DFT results

| Formula | Symmetry | experiment | Functional | Remark | Result |
|---|---|---|---|---|---|
| GdNi₃ | R3̄m | saturation moment per atom = 1.64 μB (probably not fully saturated) | r2SCAN | - | largest atomic moment 7.14 μB; magnetisation 1.34 T; size of the spin polarisation at Fermi level 37 % |
| Li2Ni2C | P4/mmm | - | r2SCAN | - | largest atomic moment 0.36 μB; magnetisation 0.17 T; size of the spin polarisation at Fermi level 7 %; lead of parallel spins over the best other order 9 meV per magnetic atom |
| Gd3CdAlS7 | P63 | - | r2SCAN | the magnetic order is undecided | largest atomic moment 6.98 μB; magnetisation 0.00 T; lead of parallel spins over the best other order -1 meV per magnetic atom |
| HgTi₅S₈ | C2/m | - | r2SCAN+rVV10 | the magnetic order is undecided | largest atomic moment 0.46 μB; magnetisation 0.00 T; size of the spin polarisation at Fermi level 0.00 %; lead of parallel spins over the best other order -4 meV per magnetic atom |